The K_i defect in alpha-Al2O3 in #167 was studied in DD-RSH-CAM (remark: a lower state may be missing; the carriers may be the host's own; the host's gap may be too wide; this method missed its lab check), where its E(+/0) - E_VBM equals 8.60 eV and its E_CBM - E(+/0) equals 1.38 eV.

a vacancy of W beside O on Se's site in free-standing monolayer 2H-WSe2 was studied in r2SCAN+rVV10 (remark: such values missed their lab check), where its E(-/2-) - E_VBM equals 1.83 eV, its E_CBM - E(-/2-) equals -0.13 eV and its ε(-1/-2) vs. vacuum equals -3.51 eV.

Within r2SCAN+rVV10, intralayer interstitial Fe in free-standing monolayer MoSe2 (2H phase) (remark: the same atoms are lower as another defect; such values missed their lab check) is found to have an E(+/0) - E_VBM of 0.76 eV, an E_CBM - E(+/0) of 0.81 eV, an ε(+1/0) vs. vacuum of -4.82 eV, an E(0/-) - E_VBM of 1.29 eV, an E_CBM - E(0/-) of 0.28 eV and an ε(0/-1) vs. vacuum of -4.29 eV.

Within DFT-r2SCAN, the (Si_Hf–Si_Hf) defect complex in polar orthorhombic HfO2 in #29 (most favourable atomic arrangement for each defect charge) (remark: its two charges lie on unlike sites or axes; not checked against measurements) is found to have an E(0/2-) - E_VBM of 3.79 eV, a rate of change with pressure of ET − EV for the (0/-2) level of 58 meV/GPa and a d(EC − ET)/dp, 0/-2 level of -46 meV/GPa.